DFT results

Q: What does rev-vdW-DF2 give for an ordered monolayer of the thiol C7H8S (R-SH → RS* + H*, R = benzyl, H* on a surface anion) on uncoated rutile-phase TiO<sub>2</sub>(110) (3.49 molecules per nm², 2 per cell) (remark: sensitive to the slab's thickness; protons moved, so the layer isn't quite the equation's product)?
A: The average number of bonds between adsorbate and surface, N<sub>b</sub> is 1 per molecule and the mean d(S_mol–Ti_surf) is 2.61 Å.